Simulation summary

When a surface Hf atom (bonded to 3 O and 4 F; 2.7 Å below the surface's top heavy atom) of amorphous HfO2 with 6.7 F per nm² is calculated with r2SCAN+rVV10 (remark: one small patch, and a learned potential made the glass; the surface is metastable, as it has a lower form), the minimum Hf–O bond length is 1.96 angstrom, the largest bonded Hf–O distance is 2.03 angstrom, the minimum Hf–F bond length is 2.16 angstrom and the largest bonded Hf–F distance is 2.44 angstrom.